ordered Pd2Ge0.5Si0.5 in #174, -0.75% (0001) biaxial strain / PBE / calculated bandgap 0.0 eV
ClF3 in #36 / HSE06@PBE / calculated bandgap 4.6 eV
Li2HOI in #62 / PBEsol / static dielectric constant κ 5
CsNaVO3 in #63 / PBE+U / V/N 16 Å³/atom
ordered Al0.25In0.75As in #8 / PET-OMat-S (machine-learned potential) / formation energy per atom -0.3 eV atom⁻¹
Na2MgSn in #194, +3% (0001) biaxial strain / mBJ / calculated bandgap 0.5 eV
Ca2OF2 in #65 / r²SCAN / V/N 14 Å³/atom
LiOH in #129, -2.4% strain along the [110] axis, no transverse cell relaxation / PBE+D3(BJ) / average high-frequency dielectric constant 2.391 / isotropically averaged refractive index n(λ → ∞) 1.546 [experiment: unstrained LiOH (P4/nmm): refractive index = 1.464]
ilmenite-type MgSnO3 in R-3, +0.75% uniaxial strain along [0001] / SevenNet-0 (machine-learned potential) / V/N 12 Å³/atom
CaY6Li in #187 / vdW-DF2 / V/N 33 Å³/atom
kesterite Ag2ZnSiSe4, uniaxial strain ε = +1% along [100] / MACE-MPA-0 (machine-learned potential) / E_strain 0.252 meV atom⁻¹ / uniaxial stress (tension positive) 0.326 GPa
Pt3Cd3In2 in #25 / MACE-MPA-0 (machine-learned potential) / incompressibility 99 GPa